Simulation summary

NaMnP in P4/nmm by DFT-PBEsol → bulk elastic modulus 50 GPa
Fe$_3$CoNi in Fmm2 by MEAM (force field) → bulk elastic modulus 189 GPa
TaRhIr$_2$ in P4/mmm by SevenNet-0 (machine-learned potential) → bulk elastic modulus 307 GPa
HfTe$_2$ (hafnium ditelluride) in P$\bar{3}$m1 by rev-vdW-DF2 → bulk elastic modulus 28 GPa
IrNiSi$_4$ in R$\bar{3}$m by MACE-MPA-0 (machine-learned potential) → bulk elastic modulus 169 GPa
CoPtGeSi in Pmn21 by SevenNet-0 (machine-learned potential) → bulk elastic modulus 147 GPa
Al$_3$PAs$_2$ in P3m1 by DFT-PBE → bulk elastic modulus 72 GPa
Pd$_2$CuAg in C2/m by PET-OMat-S (machine-learned potential) → bulk elastic modulus 137 GPa
Sn$_5$Ge$_7$ in C2 by MACE-MPA-0 (machine-learned potential) → bulk elastic modulus 39 GPa
PtS$_2$ (platinum disulfide) in P$\bar{3}$m1 by DFT (LDA) → bulk elastic modulus 86 GPa
RuWO$_5$ in Amm2 by PET-OMat-S (machine-learned potential) → bulk elastic modulus 186 GPa
Ta$_3$Cr$_3$C$_4$ in P3m1 by MACE-MPA-0 (machine-learned potential) → bulk elastic modulus 249 GPa
cubic SrHfO3 in Pm-3m, at 4.5 GPa by MACE-MPA-0 (machine-learned potential) → bulk elastic modulus 183 GPa
hexagonal potassium antimonide by PET-OMAD-S (machine-learned potential) → bulk elastic modulus 12 GPa
Al2PAs in R3m by GFN1-xTB (tight binding) → bulk elastic modulus 69 GPa
Li$_2$Mg$_2$NP in R3m by SevenNet-0 (machine-learned potential) → bulk elastic modulus 81 GPa
cubic perovskite NiAgF$_3$ in Pm$\bar{3}$m by DFT-PBEsol (remark: doubtful) → bulk elastic modulus 110 GPa
Bi$_2$RuAlO$_6$ in R$\bar{3}$ by MACE-MPA-0 (machine-learned potential) → bulk elastic modulus 113 GPa
Ba$_2$ZrSnO$_6$ in P4/mmm by MACE-MPA-0 (machine-learned potential) → bulk elastic modulus 138 GPa
Co$_3$Pd$_4$Ni$_3$ in Cm by PET-OMat-S (machine-learned potential) → bulk elastic modulus 174 GPa
ordered Si$_{0.5}$Ge$_{0.5}$ in P3m1 by GFN1-xTB (tight binding) → bulk elastic modulus 78 GPa
SnTe (tin telluride) in R3m by PET-OMat-S (machine-learned potential) → bulk elastic modulus 26 GPa [experimental value: SnTe (rock-salt, Fm-3m): bulk modulus = 42 GPa]
SbAlSe$_2$Te in R3m by SevenNet-l3i5+D3(BJ) (machine-learned potential) → bulk elastic modulus 36 GPa
fcc ruthenium by DFT-PBE → bulk elastic modulus 311 GPa [experimental value: Ru (P63/mmc): bulk modulus = 320.8 GPa (300 K)]